First-principles data

The In solute atom at the (110) surface of W in Im3̄m, no. 229 (unreconstructed vicinal (5 4 1̄) surface, steps along [11̄1], terrace width 11.6 Å, one In per 8.2 Å of step length, In substituting for a surface-layer W atom in the middle of the terrace) was studied in DFT-PBEsol, where its height above the unrelaxed terrace equals 0.65 Å and its shortest In-W distance equals 2.87 Å.

Within HISS + one-dimensional multiphonon theory with HSE06 coupling, a substitutional Au impurity at the Zn site (Au_Zn) in zincite (ZnO) (total spin moment of 0 μB in the +1 charge state and 1 μB in the 0 charge state) (remark: a lower electronic state was found; one vibration describes it poorly; other routes probably dominate; such values missed their lab check badly, and real capture can be far faster) is found to have a direct multiphonon capture cross-section at 300 K (electron capture at charge +1) of 1.9e-14 cm².

A substitutional W impurity at the Zn site (W_Zn) in sphalerite (ZnS) was studied in DFT-r2SCAN (remark: the spin is unsure), where its unpaired electrons (charge +3) equals 1, its unpaired electrons (charge +2) equals 2, its unpaired electrons (charge 0) equals 0.0, its local moment on the W atom (charge +3, in its PAW sphere) equals 0.77 μB and its local moment on the W atom (charge +2, in its PAW sphere) equals 1.55 μB.

Within DFT-r2SCAN, a Ga atom (bonded to 4 O; 2.96 Å from the defect) at interstitial H (charge -1; as a hydroxyl; nearest metals Ga at 2.4 Å, Zn at 2.7 Å, Ga at 2.8 Å, Ga at 3.0 Å and Ga at 3.0 Å) in amorphous Ga-Zn oxide (Ga:Zn = 2:1) (remark: such values missed their lab check; a learned potential made the glass; metals trap two of the electrons) is found to have a quadrupole coupling C_Q of ⁷¹Ga of 11.0 MHz and a field-gradient asymmetry η of 0.88.

Within DFT-r2SCAN, NaCl-type AlN with 4.17% In and 4.17% La substitution on the cation sublattice (zero pressure, one Al₄₄In₂La₂N₄₈ SQS) (remark: not checked against measurements) is found to have a lattice constant a of 4.154 Å.

the reaction Zr(CH3CH(CH2)CH3)CpCl2* → ZrCpCl2* + CH3CH(CH2)CH3* on Al-terminated D023-ZrAl3(110) was studied in rev-vdW-DF2 (remark: this method puts whole depositions too far uphill), where its reaction energy (each species adsorbed separately) equals -0.80 eV.

Within LC-ωPBE, a Si dangling bond (backed by three C) near the interface of nitrided SiO2 on the polar faces of 4H-SiC (0.7 Å into the 4H-SiC from interface 1, the Si face, (0001), of 4H-SiC against nitrided SiO2, total charge 0, reaction: Si• + H2S → Si-SH + H) (remark: one path at one site in one model; the bonds that change differ from those named; the end is hardly a minimum; not checked against measurements) is found to have a reverse barrier of 0.09 eV and a reaction energy (final less initial state) of -0.01 eV.

Within ωB97M-V/SMD//B3LYP-D4, the aqueous-phase germanium–silicon bond oxidation of Ge(OSiH₃)(SiH₃)₂-SiH₃ (a model cluster for SiGe covered by its native oxide) with H₂O₂ as the oxidant (stepwise oxidation mechanism, 3 additional explicit waters, etchant concentration 1 mol/L) (remark: this method missed its lab check; ωB97M-V's barriers for Ge and SiGe are far above those from measured etch rates) is found to have a log10 of the Eyring rate per bond in s⁻¹ (25 °C, 1 mol/L of etchant) of -4.2 and a log10 of the second-order Eyring rate constant per bond in L mol⁻¹ s⁻¹ (25 °C, dilute limit) of -4.2.